With binary-encounter-Bethe (BEB) theory on Hartree-Fock orbitals with an ωB97M-V threshold, we obtain for gaseous InCl(NH2)2 (name: diamidochloroindium) (remark: not checked against measurements) a total electron-impact ionization cross section at 10 eV of 0.0393 Å², a total electron-impact ionization cross section at 12 eV of 0.369 Å², a total electron-impact ionization cross section at 15 eV of 1.80 Å², a total electron-impact ionization cross section at 20 eV of 4.36 Å², a total electron-impact ionization cross section at 30 eV of 7.86 Å² and a total electron-impact ionization cross section at 50 eV of 11.1 Å². With HSE06-D3(BJ)//r2SCAN+rVV10, we obtain for the reaction Zr(acac)2* + 2 F* → Zr vacancy + ZrF2(acac)2(g) at a top Zr atom (originally bonded to 6 F) on amorphous ZrF<sub>4</sub> (surface unit cell of 1.39 nm²) (remark: not checked against measurements; a state may be metastable; crowded by its periodic images; one site of one small amorphous model) a desorption energy of the etch product of 3.52 eV. With r2SCAN on HSE06 geometries, we obtain for Au on Si's site next to C on Si's site in diamond cubic Si (space group Fd-3m) (charge -1, spin 1, about C3v symmetry, nucleus: Si with 4 Si at 2.36 Å, 6.22 Å from the atom with the most spin, mean of 3 alike) (remark: the isotropic part lacks core polarization) an isotropic ²⁹Si hyperfine coupling a of -7.93 MHz and an axial ²⁹Si hyperfine coupling b (A∥ = a + 2b) of -1.31 MHz. With harmonic transition-state theory on optB88-vdW//rev-vdW-DF2, we obtain for the reaction Al(C2H5)Cl2* → AlCl2* + C2H5* on Al/Co-terminated CoAl(110) (remark: the same calculation in rev-vdW-DF2 missed its lab check on barriers) a log10 of the forward rate constant in s⁻¹ (200 °C) of 6.5, a log10 of the forward rate constant in s⁻¹ (300 °C) of 7.5, a log10 of the forward rate constant in s⁻¹ (400 °C) of 8.1, a log10 of the backward rate constant in s⁻¹ (300 °C, per site at unit coverages) of 6.6 and a log10 of the reaction probability per collision from the gas (300 °C) of 0.0. With RPBE + Boltzmann transport with electron-phonon scattering, we obtain for PdLi (space group P-6m2) (remark: the same calculation in r2SCAN missed its lab check) a phonon-limited resistivity at 295 K (along a) of 2.56 μΩ cm, a phonon-limited resistivity at 295 K (along c) of 9.20 μΩ cm, a phonon-limited resistivity at 295 K (from the conductivity's mean over directions) of 3.38 μΩ cm and an electron mean free path at 295 K, as ρλ over the phonon-limited resistivity of 36.8 nm. With PBEsol ΔSCF on r2SCAN geometries, we obtain for B on Al's site next to O on N's site in wurtzite AlN (space group P63mc) (charge +1, atom: O with 3 Al at 1.83 to 1.84 Å, part of the defect) (remark: such values missed their lab check) a core-level O 1s binding-energy shift (relative to O on N's site at charge +1) of -1.15 eV. With HSE06 on r2SCAN geometries, we obtain for a Ga atom (bonded to 4 O; 2.54 Å from the defect) at interstitial H (charge -1; as a hydroxyl; nearest metals Ga at 2.5 Å, In at 2.8 Å, Zn at 3.1 Å, Ga at 3.2 Å and Zn at 5.4 Å) in InGaZnO<sub>4</sub> (amorphous, low density, 5.24 g/cm³) (remark: such values missed their lab check; a learned potential made the glass; it may ionize in a larger cell; metals trap two of the electrons, and in HSE06 such forms are almost never as stable as charge +1; includes a lasting rearrangement of the glass) a quadrupole coupling C_Q of ⁷¹Ga of 18.1 MHz. Calculations on a surface O atom (bonded to 2 Al, and to Si of the adsorbate; 0.4 Å above the adsorbate-free surface's top heavy atom) beside reacted SiMe3F (split into C2H6FSi (on Al and O) and CH3 (on Al)) on clean α-Al<sub>2</sub>O<sub>3</sub>(0001) (adsorbed at an areal density of 0.73/nm²) with HSE06 ΔSCF on r2SCAN+rVV10 geometries (remark: its lab check passed, but had no case like this; other products may be lower) yield a core-level O 1s binding energy (from the vacuum level of the adsorbate-free surface, calibrated to one measured line) of 536.79 eV and a core-level O 1s binding-energy shift (relative to the substrate's own line) of 1.56 eV. With ωB97M-V//ωB97X-D3(BJ), we obtain for the gas-phase dissociative electron attachment e⁻ + NHBr → NBr + H⁻ (remark: not checked against measurements) a thermochemical threshold energy at 0 K of 2.67 eV. With LDA, we obtain for the RP-type layered perovskite Sr<sub>2</sub>TiO<sub>4</sub> ((001) film clamped to the lattice of SrRuO3, space group I4/mmm, the ideal Ruddlesden-Popper cell's axes a ≤ b) (remark: not checked against measurements) a lattice constant a of 3.864 Å, a lattice constant b of 3.864 Å, a lattice constant c of 12.316 Å, a volume per formula unit of 91.95 Å³ and a mean bond angle at the anions that join octahedra of 180.0 degrees. With r²SCAN, we obtain for Al<sub>0.75</sub>Sc<sub>0.25</sub>N in the wurtzite structure with 4.17% C and 4.17% O anion substitution (fully relaxed Al<sub>36</sub>Sc<sub>12</sub>C<sub>2</sub>N<sub>44</sub>O<sub>2</sub> supercell, one special quasi-random structure) a longitudinal sound speed along c at open circuit of 9.23 km/s. With rev-vdW-DF2, we obtain for PF<sub>3</sub> on I/Ru(0001) at an I precoverage of 2.5 atoms/nm² (1.59 nm² surface supercell) (remark: this method missed its lab check on clean surfaces; the layer rearranges into a lower form than its reference; the search may have missed a lower arrangement of the layer; the clean surface's cell may differ in width) a change in adsorption energy from the clean surface (positive if weaker) of -0.06 eV. Calculations on a freestanding anatase (I41/amd) TiO<sub>2</sub> (100) slab with 8 cation layers (under +2% biaxial strain, clean surfaces) with PBEsol on r2SCAN+rVV10 geometries (remark: not checked against measurements) yield a surface energy (mean of both faces, relative to the equally strained crystal) of 0.73 J/m² and a magnitude of the difference between its faces' vacuum levels of 0.00 eV. With scalar-relativistic LDA, we obtain for a free pair of neutral molybdenum and platinum atoms (lowest-lying state found, measured from the free-atom dissociation limit) (remark: not checked against measurements) an interaction energy (0.8 Å apart) of 676.2 eV, an interaction energy (0.9 Å apart) of 400.6 eV and an interaction energy (1 Å apart) of 240.6 eV. Calculations on crystalline InGaZnO<sub>4</sub> (R3m) at a substitutional Lu doping level of 3.1×10²¹/cm³ (Zn-site fraction 25%) (crystal with Ga and Zn in separate layers, periodic array of neutral dopants, at the undoped r2SCAN lattice, site symmetry 3m) with r²SCAN (remark: not checked against measurements) yield a mean nearest-neighbor distance of Lu of 2.068 Å, a shortest nearest-neighbor distance of Lu of 2.067 Å, a longest nearest-neighbor distance of Lu of 2.071 Å, a displacement of Lu from the lattice site of 0.04 Å and a mean nearest-neighbor distance of the replaced atom in the undoped host of 1.987 Å. With HSE06, we obtain for ScNi (space group Pm-3m) (r2SCAN structure) a ballistic conductance per area (across the (001) plane) of 0.923 ×10¹⁵ S/m², a ballistic conductance per area (across the (110) plane) of 1.05 ×10¹⁵ S/m² and a ballistic conductance per area (across the (111) plane) of 1.11 ×10¹⁵ S/m². Calculations on the gas-phase ion-pair formation e⁻ + SbF2Cl → SbFCl⁺ + F⁻ + e⁻ with PBE0-D3(BJ)//ωB97X-D3(BJ) (remark: not checked against measurements) yield a thermochemical threshold energy at 0 K of 9.92 eV. Calculations on the gas-phase dissociative ionization e⁻ + SnH(OMe) → SnH + OCH3⁺ (rearranged) + 2 e⁻ with B2GP-PLYP-D3(BJ)//ωB97X-D3(BJ) (remark: not checked against measurements) yield a thermochemical threshold energy at 0 K of 10.50 eV. Calculations on the electron-impact fragmentation of InBr<sub>2</sub> gas into the cation InBr⁺ and the atomic anion Br⁻ with ωB97M-V//ωB97X-D3(BJ) (remark: not checked against measurements) yield a thermochemical threshold energy at 0 K of 7.37 eV. With ωB97M-V/C-PCM//B3LYP-D4 with no outer waters, we obtain for the aqueous equilibrium [Ag(CN)2]⁻ + CN⁻ ⇌ [Ag(CN)3]²⁻ (ligand, in any protonation state: cyanide) (remark: the same calculation in ωB97M-V/SMD missed its lab check) a log10 of the binding constant at 25 °C of 0.7. Calculations on wurtzite AlN with Sc on 25% of the cation sites (stress-free, one quasi-random Al36Sc12N48 cell, single domain) with r²SCAN yield a piezoelectric constant d33 of 13.8 pm/V, a piezoelectric constant d31 of -5.1 pm/V, a piezoelectric constant d15 of -2.3 pm/V and a piezoelectric constant d33,f of a clamped film (along c) of 8.66 pm/V. With HSE06, we obtain for Ga on Zn's site next to a vacancy of Zn in wurtzite ZnO (space group P63mc) (charge 0, spin 1/2, about C1 symmetry, nucleus: O with 4 Zn at 1.96 to 1.99 Å, 3.01 Å from the atom with the most spin, the lower in isotropic coupling's size of 2 such) a net p spin on the atom (in its PAW sphere) of 0.029 electrons. Calculations on substitutional hafnium on the titanium site in tetragonal strontium titanium oxide (defect charge of 0) with r²SCAN (remark: such values missed their lab check) yield an initial-state O 1s binding-energy shift from the perfect crystal (mean over 6 atoms 2.0 Å from the defect's centre) of -0.04 eV. With transition-state theory on r2SCAN+rVV10, we obtain for a single CO molecule on freestanding graphene with a pore formed by removing one six-carbon ring and capping each of the 6 edge atoms with one H (remark: not checked against measurements; rough, by a factor of ten or more; no tunnelling) a log10 of the rate of crossing the barrier through the sheet in s⁻¹ (per opening, from the gas at 1 bar, 25 °C) of -24.2, a log10 of the prefactor for crossing the barrier through the sheet in s⁻¹ (per opening, from the gas at 1 bar, 25 °C) of 3.9, a log10 of the rate of crossing the barrier through the sheet in s⁻¹ (per opening, from the gas at 1 bar, 400 °C) of -8.0 and a log10 of the prefactor for crossing the barrier through the sheet in s⁻¹ (per opening, from the gas at 1 bar, 400 °C) of 4.5. With optB88-vdW//rev-vdW-DF2, we obtain for HCN adsorbed on the Rh(111) surface precovered with 2.0 × 10^14 CN/cm² (1.01 nm² surface supercell) (remark: the same calculation in rev-vdW-DF2 missed its lab check on clean surfaces) an adsorption energy (negative if bound) of -1.35 eV and a change in adsorption energy from the clean surface (positive if weaker) of 0.06 eV. With CCSD(T)//ωB97X-D3(BJ), we obtain for gaseous IrS2 (name: iridium disulfide) (remark: not checked against measurements; a ground state's spin is unsure) an adiabatic ionization energy (the cation is rearranged) of 8.96 eV. With r²SCAN, we obtain for a suspended (110)-oriented film, 3.11 nm in thickness, of CuAl<sub>2</sub> (copper dialuminide) (space group I4/mcm) (29 atomic planes thick, aluminum outermost on each side, initially 1.35 Å from the aluminum plane beneath, conduction along [001] at 300 K) (remark: not checked against measurements) a ballistic conductance per width (Fermi level shifted by -0.2 eV) of 32.8 G₀/nm, a ballistic conductance per width (Fermi level shifted by -0.1 eV) of 35.1 G₀/nm, a ballistic conductance per width (Fermi level shifted by +0.1 eV) of 35.6 G₀/nm and a ballistic conductance per width (Fermi level shifted by +0.2 eV) of 34.6 G₀/nm. Calculations on the reaction SiH2I2 → SiHI2* + H* at a full inhibitor layer of aniline (bound by aniline → C6H6N* + ½ H2; 5.4 per nm²), less one molecule per cell, on clean Cu(111) surface (in-plane cell area 1.48 nm², pressure of the gas 10 Pa) with transition-state theory on r2SCAN+rVV10 (remark: not checked against measurements; from a constrained structure, not a true saddle; the top may be a constrained point on the way into the layer; with estimated vibrations) yield a Arrhenius activation energy of the reaction from the adsorbed state (400 °C) of 0.50 eV, a log10 of the prefactor of the reaction from the adsorbed state in s⁻¹ (400 °C) of 12.2, a log10 of the rate constant of the reaction from the adsorbed state in s⁻¹ (400 °C) of 8.4, a log10 of the reverse rate constant in s⁻¹ (400 °C) of 5.1 and a log10 of the reaction probability per collision (400 °C) of -6.8. With r2SCAN + spin-orbit coupling + Boltzmann transport with a constant relaxation time, we obtain for IrGe (space group Pnma) (r2SCAN structure, axes b < a < c) (remark: the same calculation in r2SCAN missed its lab check on Hall coefficients for a constant mean free path; so anisotropic that a polycrystal's value can lie far from the mean) an ordinary weak-field Hall coefficient at 295 K (negative if electron-like) (field along a) of 1.25 ×10⁻¹⁰ m³/C, an ordinary weak-field Hall coefficient at 295 K (negative if electron-like) (field along b) of 0.611 ×10⁻¹⁰ m³/C, an ordinary weak-field Hall coefficient at 295 K (negative if electron-like) (field along c) of 1.80 ×10⁻¹⁰ m³/C and an ordinary weak-field Hall coefficient at 295 K (negative if electron-like) (averaged over directions) of 1.22 ×10⁻¹⁰ m³/C. With r2SCAN+rVV10, we obtain for the reaction BH2* → BH* + H* (decomposition of an adsorbed fragment; the group's H moves to a surface Si atom that is three or more bonds from its site, and its B atom bonds to a surface Si atom that is two bonds from its site) at the two atoms of one dimer (Si-BH2 and Si-H) on Si(001)-2×1 surface with a single subsurface C atom beneath the reactive site, otherwise clean (surface cell area 2.36 nm²) (remark: the surface rearranged as it relaxed) a zero-point correction to the activation barrier of -0.08 eV and a zero-point correction to the reaction energy of -0.02 eV. With r²SCAN, we obtain for a missing silicon atom neighboring substitutional germanium on the silicon site in β-silicon nitride (net charge -2, on the nitrogen lattice site with 3 N–Si bonds of 1.73 Å) (remark: such values missed their lab check) an initial-state N 1s binding-energy shift from the perfect crystal (one atom 5.0 Å from the defect's centre) of -1.11 eV. With CCSD(T)//ωB97X-D3(BJ), we obtain for Cl⁺ fragment ion production via e⁻ + VCl<sub>4</sub> → VCl<sub>3</sub> + Cl⁺ + 2e⁻ in the gas phase (remark: not checked against measurements; some of this molecule's thresholds have a large triples correction) a thermochemical threshold energy at 0 K of 16.10 eV.